{"compound": "Ti2NbVO8", "space_group": "P1", "system": "neutral Nb-on-Ti antisite (site 2 of 2), 36-atom cell, from the pure elements", "method": "LDA", "E_f [eV]": 1.23}
{"compound": "Si5C", "space_group": "P-6m2, #187", "system": "neutral C vacancy, 36-atom cell, Si-rich", "method": "PBEsol", "E_f [eV]": 0.49}
{"compound": "WMoS3Se", "space_group": "P3m1", "system": "neutral Mo-on-W antisite, 24-atom cell, from the pure elements", "method": "optB88-vdW", "E_f [eV]": -0.25}
{"compound": "LaYAl2O6", "space_group": "R32", "system": "neutral Y vacancy, 40-atom cell, from the pure elements", "method": "PET-OMat-S+D3(BJ) (machine-learned potential)", "E_f [eV]": 12.26}
{"compound": "Zn2SeS", "space_group": "P-4m2", "system": "neutral Se vacancy, 32-atom cell, from the pure elements", "method": "PBE", "E_f [eV]": 3.30}
{"compound": "ZnMgSr4N4", "space_group": "Cmmm, #65", "system": "neutral Sr vacancy (site 2 of 2), 30-atom cell, from the pure elements", "method": "LDA", "remark": "doubtful: it includes the strain energy of another functional's geometry", "E_f [eV]": 5.70}
{"compound": "SnSi4C5", "space_group": "I-4", "system": "neutral Sn-on-Si antisite, 30-atom cell, from the pure elements", "method": "SevenNet-l3i5+D3(BJ) (machine-learned potential)", "E_f [eV]": 2.76}
{"compound": "2H-tungsten disulphide", "system": "neutral W vacancy, 24-atom cell, W-rich", "method": "r2SCAN", "remark": "doubtful: it includes the strain energy of another functional's geometry", "E_f [eV]": 6.51}
{"compound": "ZnBeSe2", "space_group": "P3m1, #156", "system": "neutral Be vacancy, 36-atom cell, from the pure elements", "method": "PBE", "E_f [eV]": 2.93}
{"compound": "ZnCdO2", "space_group": "P3m1, #156", "system": "neutral antisite Cd on the Zn sublattice (site 2 of 2), 32-atom cell, from the pure elements", "method": "r²SCAN+D3(BJ)", "remark": "doubtful: it includes the strain energy of another functional's geometry", "E_f [eV]": 0.87}
{"compound": "potassium metazirconate", "space_group": "Pnma, #62", "system": "neutral O vacancy (next to 2 Zr), 24-atom cell, from the pure elements", "method": "r2SCAN", "E_f [eV]": 6.61}
{"compound": "Li8PbO6", "space_group": "R-3", "system": "neutral O vacancy, 30-atom cell, from the pure elements", "method": "SCAN", "remark": "doubtful: it includes the strain energy of another functional's geometry", "E_f [eV]": 3.55}